First-principles data

Task: estimate the r2SCAN meta-GGA result for BiNa3O4 (space group P2/c, No. 13).
Answer: ρ 5.51 g cm⁻³, decomposition energy (negative if stable) -73 meV/atom and atomisation energy per atom 3.63 eV per atom

Q: What does r2SCAN+rVV10 give for Ag2InTe3 (space group P-1) (no spin)?
A: The ρ is 6.30 g cm⁻³ and the atomisation energy per atom is 2.94 eV per atom.

Task: estimate the vdW-DF-cx result for Bi2PbSe4 (space group R-3m, No. 166).
Answer: ρ 7.86 g cm⁻³ and decomposition energy (negative if stable) 0 meV/atom

Q: What does DFT (PBEsol) give for CuPt5S8 (space group F-43m, No. 216)?
A: The ρ is 8.81 g cm⁻³ and the total density of states (TDOS) at EF is 0.39 per eV per atom.

Task: estimate the r2SCAN+rVV10 result for La2OSc2 (space group P4/mmm, No. 123).
Answer: ρ 5.35 g cm⁻³, decomposition energy (negative if stable) 3 meV/atom, atomisation energy per atom 5.26 eV per atom and total density of states (TDOS) at EF 0.64 per eV per atom

Q: What does r2SCAN meta-GGA give for Cu13Pd2 (space group P-1, No. 2)?
A: The ρ is 9.62 g cm⁻³, the decomposition energy (negative if stable) is 13 meV/atom, the atomisation energy per atom is 3.96 eV per atom and the total density of states (TDOS) at EF is 0.32 per eV per atom.

Task: estimate the r2SCAN+rVV10 result for hcp yttrium (NM calculation).
Answer: ρ 4.47 g cm⁻³, atomisation energy per atom 4.30 eV per atom and total density of states (TDOS) at EF 1.786 per eV per atom
As measured, Y (P63/mmc) has a density of 4.47 g/cm³ and a cohesive energy of 103 kcal/mol, or 4.47 eV per atom (298 K).

Q: What does r2SCAN+rVV10 give for CsDyHgTe3 (space group Cmcm)?
A: The ρ is 6.67 g cm⁻³ and the decomposition energy (negative if stable) is -27 meV/atom.

Task: estimate the r2SCAN+rVV10 result for La3GaTe2 (space group Fddd).
Answer: ρ 6.19 g cm⁻³, decomposition energy (negative if stable) 33 meV/atom, atomisation energy per atom 4.91 eV per atom and total density of states (TDOS) at EF 0.35 per eV per atom

Task: estimate the r2SCAN+rVV10 result for CrSeI (space group Pmmn).
Answer: ρ 5.21 g cm⁻³, decomposition energy (negative if stable) 5 meV/atom and atomisation energy per atom 3.38 eV per atom

Q: What does r2SCAN meta-GGA give for Lu2Be2GeO7 (space group P-421m)?
A: The ρ is 7.26 g cm⁻³, the decomposition energy (negative if stable) is 13 meV/atom and the atomisation energy per atom is 6.42 eV per atom.

Task: estimate the r2SCAN+rVV10 result for Ca2NbO4 (space group Pbca, No. 61) (NM calculation).
Answer: ρ 4.25 g cm⁻³, atomisation energy per atom 6.33 eV per atom and total density of states (TDOS) at EF 0.656 per eV per atom

Task: estimate the r2SCAN+rVV10 result for antifluorite Mg2Ge (space group Fm-3m).
Answer: ρ 3.14 g cm⁻³, decomposition energy (negative if stable) -94 meV/atom and atomisation energy per atom 2.91 eV per atom
When it is measured, the density is 3.086 g/cm³.

Task: estimate the r2SCAN meta-GGA result for Co2Nb3Si (space group Fd-3m, No. 227).
Answer: ρ 8.16 g cm⁻³, decomposition energy (negative if stable) 64 meV/atom, atomisation energy per atom 5.91 eV per atom and total density of states (TDOS) at EF 0.75 per eV per atom

Q: What does r2SCAN meta-GGA give for SrMo6Te6 (space group P-6)?
A: The ρ is 6.75 g cm⁻³, the decomposition energy (negative if stable) is -31 meV/atom, the atomisation energy per atom is 4.33 eV per atom and the total density of states (TDOS) at EF is 0.14 per eV per atom.

Q: What does r2SCAN meta-GGA give for Fe6MnSi (space group Cmmm, No. 65)?
A: The ρ is 7.47 g cm⁻³, the decomposition energy (negative if stable) is 84 meV/atom, the atomisation energy per atom is 4.54 eV per atom and the total density of states (TDOS) at EF is 0.53 per eV per atom.

Q: What does r2SCAN meta-GGA give for copper magnesium tin selenide (Cu2MgSnSe4) (space group I-42m, No. 121)?
A: The ρ is 5.07 g cm⁻³ and the atomisation energy per atom is 3.47 eV per atom.
In the lab, it shows a density of 5.197 g/cm³ (tetragonal, X-ray density).

Task: estimate the r2SCAN meta-GGA result for AgSbSe (space group Pnma, No. 62).
Answer: ρ 5.79 g cm⁻³, decomposition energy (negative if stable) 28 meV/atom and atomisation energy per atom 2.78 eV per atom

Q: What does r2SCAN meta-GGA give for CuPdY (space group Cmcm, No. 63)?
A: The ρ is 7.69 g cm⁻³, the decomposition energy (negative if stable) is 46 meV/atom, the atomisation energy per atom is 4.63 eV per atom and the total density of states (TDOS) at EF is 0.54 per eV per atom.

Q: What does r2SCAN+rVV10 give for ScTa3O9 (space group P21/m)?
A: The ρ is 8.06 g cm⁻³, the decomposition energy (negative if stable) is 41 meV/atom and the atomisation energy per atom is 7.50 eV per atom.

Task: estimate the r2SCAN meta-GGA result for PrTiN2 (space group Pmmn).
Answer: ρ 6.57 g cm⁻³, decomposition energy (negative if stable) 46 meV/atom and total density of states (TDOS) at EF 0.37 per eV per atom

Q: What does r2SCAN meta-GGA give for AlGdNi2 (space group Pmma, No. 51)?
A: The ρ is 7.60 g cm⁻³, the decomposition energy (negative if stable) is 34 meV/atom, the atomisation energy per atom is 4.72 eV per atom and the total density of states (TDOS) at EF is 0.44 per eV per atom.

Q: What does r2SCAN+rVV10 give for AgZnGaTe3 (space group C2221)?
A: The ρ is 5.89 g cm⁻³, the decomposition energy (negative if stable) is 8 meV/atom and the atomisation energy per atom is 2.94 eV per atom.

Task: estimate the r2SCAN meta-GGA result for AuIn3 (space group P42/n, No. 86).
Answer: ρ 9.58 g cm⁻³, decomposition energy (negative if stable) 85 meV/atom, atomisation energy per atom 2.80 eV per atom and total density of states (TDOS) at EF 0.38 per eV per atom